Simulation summary

Formula & Space group & Case & Theory & Remark & Result \\
\hline
H-phase WTe$_{2}$ monolayer supported on a polar α-In$_{2}$Se$_{3}$-like Ga$_{2}$S$_{3}$ monolayer & - & 1×1 on 1×1 cells, the polar layer strained to fit, the polar layer's dipole towards H-WTe2, which lies on its fourfold side & HSE06-D3(BJ) on r²SCAN+rVV10 geometries & not checked against measurements & electrostatic potential step (vacuum above minus below) 1.681 V \\
Ta3N5 & Cmcm & Rh on Ta's site, on the 8f site with 6 N neighbours at a mean 2.09 Å, with chemical potentials relative to the elements of -0.3 eV for Rh and -1.68 eV for Ta & r²SCAN with HSE06 band edges & an unsure finite-size correction; not checked against measurements & formation energy with Fermi level at valence band top (charge +6) 1.91 eV \\
ZrC & #225 & interstitial Ti atom & RPBE on r²SCAN geometries & not checked against measurements & solution energy (against bulk Ti) 6.11 eV \\
reaction Ni(CH2CHCH2)(Cp)* → Ni(cyclo[CCHCHCHCH])(CH2CHCH2)* + H* on Ni-terminated δ-Ni2Si(100) (axes b < a < c) precovered with 3.8 Cl per nm² & - & simulation cell of 1.05 nm² in the surface plane & rev-vdW-DF2 & the layer rearranges into a higher form than its reference, and a lower one may exist & C-H distance in the transition state (breaking bond) 1.88 Å; magnitude of the transition state's imaginary frequency (rigid slab) 444 cm-1; net Bader charge on the adsorbate in the transition state -0.44 e; zero-point correction to the forward barrier -0.15 eV \\